Simulation summary

Within r2SCAN+SOC, the Hf2Au3(100) surface (space group P4/nmm, no. 129) (7.0 Å film) is found to have a density of states within about 0.2 eV of the Fermi level of 0.552 states/eV per atom.